hydroxylated m-HfO2(001) at a bridging OH coverage of 7.6 nm⁻², surface O atom (bonded to 2 Hf, and to Hf of the adsorbate; 0.1 Å below the adsorbate-free surface's top heavy atom) beside the adsorbed product of the step O-H* + (O)2HfCl2* → (O)3HfCl* + HCl (earlier: HfCl4 binds at O-H and loses Cl as HCl, then the grafted group loses Cl as HCl to another O-H), 0.95 nm⁻² coverage | r²SCAN ΔSCF on r²SCAN+rVV10 geometries (remark: its lab check passed, but had no case like this; the product may have lower forms) | core-level O 1s binding energy (from the vacuum level of the adsorbate-free surface, calibrated to one measured line) 534.92 eV | core-level O 1s binding-energy shift (relative to the substrate's own line) -0.38 eV | initial-state part of the O 1s shift (relative to the substrate's own line) -0.54 eV | final-state (screening) part of the O 1s shift (relative to the substrate's own line) 0.16 eV
ZnO(0001) (wurtzite, hydroxylated, 5.6 bridging OH/nm²), surface O atom (bonded to H and 2 Zn; accepting an H bond from O; 0.3 Å above the adsorbate-free surface's top heavy atom) beside intact adsorbed SiH2Cl2, 0.92 nm⁻² coverage | HSE06 ΔSCF on r²SCAN+rVV10 geometries (remark: its lab check passed, but had no case like this; the slab has an unscreened polarization field; the slab's own field lowers the top's lines by roughly 0.2 eV against the substrate's; at best metastable, as a reacted form is lower; a bond of the surface opens) | core-level O 1s binding energy (from the vacuum level of the adsorbate-free surface, calibrated to one measured line) 534.40 eV | core-level O 1s binding-energy shift (relative to the substrate's own line) 1.29 eV
α-cristobalite SiO2 (101) with silanol number αOH = 4.9 nm⁻² (single silanols), surface O atom (bonded to Si, and to Ni of the adsorbate; 0.2 Å below the adsorbate-free surface's top heavy atom) beside the adsorbed product of the step O-H* + Ni(acac)2 → O-Ni(acac)* + Hacac, 0.61 nm⁻² coverage | PBEsol ΔSCF on r²SCAN+rVV10 geometries (remark: its lab check passed, but had no case like this; the product may have lower forms) | core-level O 1s binding energy (from the vacuum level of the adsorbate-free surface, calibrated to one measured line) 535.93 eV | core-level O 1s binding-energy shift (relative to the substrate's own line) -2.01 eV
TiO2(001) (anatase, hydroxylated, terminal OH at 4.7 nm⁻²), surface O atom (bonded to H and 2 Ti; 0.8 Å below the adsorbate-free surface's top heavy atom) beside intact adsorbed BuPO3H2, 0.78 nm⁻² coverage | r²SCAN ΔSCF on r²SCAN+rVV10 geometries (remark: its lab check passed, but had no case like this; the real surface's full reconstruction is left out) | core-level O 1s binding energy (from the vacuum level of the adsorbate-free surface, calibrated to one measured line) 536.86 eV | core-level O 1s binding-energy shift (relative to the substrate's own line) 1.21 eV | initial-state part of the O 1s shift (relative to the substrate's own line) -0.01 eV | final-state (screening) part of the O 1s shift (relative to the substrate's own line) 1.22 eV